Computed values

Q: What does r2SCAN meta-GGA give for Ag<sub>2</sub>GaBO<sub>4</sub> in I-4?
A: The average volume per atom is 11.2 Å³ per atom.

Task: estimate the r2SCAN meta-GGA result for YCCl in C2/m.
Answer: ρ(300 K) for 8 nm × 8 nm wire (r2SCAN, SOC-corrected where applicable) 37.2 micro-ohm cm, r2SCAN Drude scattering time τ of electrons at room temperature, including any SOC correction 5.9 fs, electrical resistivity due to phonon scattering at 77 K in the Ziman approximation, using r2SCAN with any correction for spin-orbit interaction 7.65 micro-ohm cm, Drude plasma frequency from r2SCAN, SOC-corrected where applicable 3.86 eV, temperature coefficient of the phonon-limited resistivity at room temperature (r2SCAN, with any spin-orbit correction) 0.405 % per K and ρ<sub>max</sub>/ρ<sub>min</sub> over crystal directions 295.25